Calculations on NbPtSSe3 (space group No. 156) with r2SCAN+D3(BJ) yield a density of states within about 0.2 eV of the Fermi level of 0.420 states/eV per atom, a shear modulus (Hill average) of 26.08 GPa, a Young's modulus (Hill average) of 65.07 GPa, an elastic constant C11 of 141.9 GPa, an elastic constant C12 of 41.78 GPa and an elastic constant C13 of 18.93 GPa.
With PBEsol, we obtain for Ti2Sn3 (space group Fdd2) a formation energy of -0.21 eV per atom.